Computed values

Task: estimate the PBEsol result for SrNiSnSi (Pm).
Answer: computed band gap 0.0 eV

Task: estimate the PBEsol+DMFT result for HfNiSb (Pmma, #51).
Answer: computed band gap 0.0 eV

Q: What does mBEEF give for ZnInNO (Pca2_1, #29)?
A: The computed band gap is 0.6 eV.

Task: estimate the BEEF-vdW result for the (101) surface of Cr2CoB2 (P4/mbm) (9.1 Å film).
Answer: computed band gap 0.0 eV

Task: estimate the r2SCAN+D3(BJ) result for a two-dimensional (2D) nanosheet of Cu2MoCl6 (R3, #146) (1 layer).
Answer: computed band gap 0.0 eV

Q: What does r²SCAN give for the (110) facet of Hf2ZrC3 (I4/mmm, #139) (4.6 Å film)?
A: The computed band gap is 0.0 eV.

Task: estimate the r²SCAN result for Zr2In3 (P4/m, #83).
Answer: computed band gap 0.0 eV

Q: What does r²SCAN give for the (110) facet of L10 VRh (3.8 Å film)?
A: The computed band gap is 0.0 eV.

Q: What does r²SCAN give for In5NP2Sb2 (R3m, #160)?
A: The computed band gap is 0.0 eV.

Task: estimate the HSE06 result for AuSb2S2 (P21/m).
Answer: computed band gap 0.0 eV

Task: estimate the HLE17 result for CaB2C2 (I4/mcm, #140).
Answer: computed band gap 0.8 eV

Q: What does PBEsol+DMFT give for Pt3Ni5 (Cmmm, #65)?
A: The computed band gap is 0.0 eV.

Q: What does HSEsol give for rhombohedral NdOF?
A: The computed band gap is 4.8 eV.

Q: What does HSE06 give for the (110) surface of Zr2Ni2GeSb (I-42d) (8.4 Å film)?
A: The computed band gap is 0.0 eV.

Q: What does HSE06 give for the (110) surface of CdHg2Te3 (F222) (6.0 Å film)?
A: The computed band gap is 1.5 eV.

Q: What does HSE06 give for Pt3NiO8 (R-3m, #166)?
A: The computed band gap is 1.9 eV.

Q: What does HSEsol+SOC give for the (110) facet of La2AuP2O (C2/m, #12) (4.0 Å film)?
A: The computed band gap is 1.9 eV.

Q: What does LDA give for the (110) surface of Pt5Al (P4/mmm) (3.9 Å film)?
A: The computed band gap is 0.0 eV.

Q: What does HISS give for Zr2AuAg (I4/mmm, #139)?
A: The computed band gap is 0.0 eV.

Task: estimate the HSEsol result for HfMn4P2 (P4_2/mnm, #136).
Answer: computed band gap 0.0 eV

Task: estimate the BEEF-vdW result for the (10-10) facet of PdAuIn2 (P-3m1, #164) (14.5 Å film).
Answer: computed band gap 0.0 eV

Q: What does PBEsol give for NbIr3Si2 (P4/mmm, #123)?
A: The computed band gap is 0.0 eV.

Task: estimate the HSE06 result for the (100) facet of Pt2AgZn2 (P4/mbm, #127) (11.0 Å film).
Answer: computed band gap 0.0 eV

Task: estimate the HSE06+D3(BJ) result for V2Sn3Se10 (C2/m).
Answer: computed band gap 0.0 eV

Q: What does HISS give for the (11-20) facet of ScZnIn (P6_3mc, #186) (6.7 Å film)?
A: The computed band gap is 0.0 eV.

Task: estimate the WC result for Nb5MoSn2 (P-4m2, #115).
Answer: computed band gap 0.0 eV

Q: What does HISS give for the (010) facet of Sc3InGaN5 (Imm2, #44) (6.8 Å film)?
A: The computed band gap is 2.6 eV.

Task: estimate the rVV10 result for CuC4N2H4Cl2 (C2/m, #12).
Answer: computed band gap 0.5 eV

Task: estimate the PBEsol result for the (110) facet of Mg4ZnGa (P4/mmm, #123) (11.5 Å film).
Answer: computed band gap 0.0 eV

Task: estimate the HISS result for the (100) facet of Cs2Sb (Pnma, #62) (16.0 Å film).
Answer: computed band gap 0.4 eV

Q: What does HSE12s give for the (11-20) facet of Hf2ZrN2 (R3m, #160) (11.2 Å film)?
A: The computed band gap is 0.0 eV.

Task: estimate the HSE06 result for Cd8S3O2SeTe2 (Pmm2, #25).
Answer: computed band gap 0.0 eV